r²SCAN with HSE06 band edges gives Rh on the Ga site in cubic ordered Ga0.75Al0.25P [P-43m, no. 215] (ordered alloy, at the chemical-potential limit that minimizes the defect formation energy, μ_Rh = -1.3 eV and μ_Ga = -0.59 eV referenced to the elements) (remark: not checked against measurements) a formation energy with Fermi level at valence band top (charge +2) of 1.70 eV, a formation energy with Fermi level at valence band top (charge -1) of 3.72 eV, a formation energy with Fermi level at valence band top (charge -2) of 5.76 eV and a formation energy with Fermi level at valence band top (charge -3) of 8.36 eV.
r²SCAN with HSE06 band edges gives Mn on the Ta site in ferroelectric LiTaO3 (optimal growth conditions for doping, Mn at -4.14 eV and Ta at -8.3 eV on a chemical-potential scale where the pure elements are 0) (remark: not checked against measurements) a formation energy with Fermi level at valence band top (charge +2) of 0.37 eV, a formation energy with Fermi level at valence band top (charge +1) of 1.32 eV, a formation energy with Fermi level at valence band top (charge 0) of 2.47 eV, a formation energy with Fermi level at valence band top (charge -1) of 3.75 eV, a formation energy with Fermi level at valence band top (charge -2) of 7.14 eV and a formation energy with Fermi level at valence band top (charge -3) of 10.95 eV.
HSE06 gives Ta at an interstitial site in MgAl2O4 spinel (Δμi = 0 for all elements, relative to the elemental phases) (remark: a lower state may be missing; a hybrid suits this metal reservoir poorly; not checked against measurements) a formation energy with Fermi level at valence band top (charge 0) of 12.06 eV, a formation energy with Fermi level at valence band top (charge -1) of 18.83 eV and a formation energy with Fermi level at valence band top (charge -2) of 25.99 eV.
r²SCAN+rVV10 with HSE06 band edges gives Bi on the Cd site in cubic ordered Mg0.75Cd0.25Te [P-43m, no. 215] (ordered alloy, at the chemical-potential limit that minimizes the defect formation energy, μ_Bi = 0 eV and μ_Cd = -0.59 eV referenced to the elements) (remark: not checked against measurements) a formation energy with Fermi level at valence band top (charge +2) of -0.27 eV, a formation energy with Fermi level at valence band top (charge +1) of -0.35 eV, a formation energy with Fermi level at valence band top (charge 0) of 1.50 eV, a formation energy with Fermi level at valence band top (charge -1) of 3.82 eV, a formation energy with Fermi level at valence band top (charge -2) of 6.92 eV and a formation energy with Fermi level at valence band top (charge -3) of 10.22 eV.
r²SCAN+rVV10 with HSE06 band edges + a hydrogenic model with r²SCAN's band mass predicts that Sc on the Cd site in wurtzite CdSe [P63mc, no. 186] (optimal growth conditions for doping, Sc at -2.78 eV and Cd at 0 eV on a chemical-potential scale where the pure elements are 0) (remark: not checked against measurements) has a formation energy with Fermi level at valence band top (charge 0) of 0.90 eV.
r²SCAN with HSE06 band edges gives Fe at an interstitial site in rutile GeO2 [P42/mnm, no. 136] (optimal growth conditions for doping, Fe at -0.22 eV on a chemical-potential scale where the pure element is 0) (remark: a lower state may be missing; an unsure finite-size correction; not checked against measurements) a formation energy with Fermi level at valence band top (charge +4) of -3.09 eV and a formation energy with Fermi level at valence band top (charge +3) of -3.01 eV.
r²SCAN+rVV10 with HSE06 band edges + a hydrogenic model with r²SCAN's band mass gives Sn on the Al site in tetragonal ordered AlSb0.5As0.5 [P-4m2, no. 115] (ordered alloy, at the chemical-potential limit that minimizes the defect formation energy, μ_Sn = -0.01 eV and μ_Al = -0.48 eV referenced to the elements) (remark: not checked against measurements) a formation energy with Fermi level at valence band top (charge 0) of 1.05 eV.
r²SCAN with HSE06 band edges + a hydrogenic model with r²SCAN's band mass gives S on the P site in cubic ordered Ga0.25Al0.75P [P-43m, no. 215] (ordered alloy, at the chemical-potential limit that minimizes the defect formation energy, μ_S = -1.78 eV and μ_P = -1.05 eV referenced to the elements) (remark: not checked against measurements) a formation energy with Fermi level at valence band top (charge 0) of 1.14 eV.
r²SCAN with HSE06 band edges gives Mn on Cd's site in zinc-blende CdS [F-43m] (in the growth that favours it most, with chemical potentials relative to the elements of -0.77 eV for Mn and 0 eV for Cd) (remark: the defect may not keep this charge in a larger cell; not checked against measurements) a formation energy with Fermi level at valence band top (charge +3) of 1.08 eV and a formation energy with Fermi level at valence band top (charge +1) of 0.15 eV.
HSE06 predicts that Pd at an interstitial site in hafnon (HfSiO4) (Δμi = 0 for all elements, relative to the elemental phases) (remark: a lower state may be missing; a hybrid suits this metal reservoir poorly; not checked against measurements) has a formation energy with Fermi level at valence band top (charge 0) of 5.35 eV, a formation energy with Fermi level at valence band top (charge -2) of 16.71 eV and a formation energy with Fermi level at valence band top (charge -4) of 30.30 eV.
HSE06 gives Cd on the In site in wurtzite InN [P63mc, no. 186] (Δμi = 0 for all elements, relative to the elemental phases) (remark: an unsure finite-size correction; not checked against measurements) a formation energy with Fermi level at valence band top (charge -1) of 3.00 eV.
r²SCAN with HSE06 band edges + a polaron self-interaction correction gives Ba on the Al site in monoclinic yttrium aluminum nitride YAl3N4 [Cm, no. 8] (ordered alloy structure, 2a position with 4 bonds to N averaging 1.96 Å in the host, growth conditions minimizing the defect formation energy, μ − μ(element) = -0.48 eV for Ba and -2.23 eV for Al) (remark: the host itself is unstable; the chemical potentials are unsure; not converged with the cell's size; not checked against measurements) a formation energy with Fermi level at valence band top (charge 0) of 2.33 eV.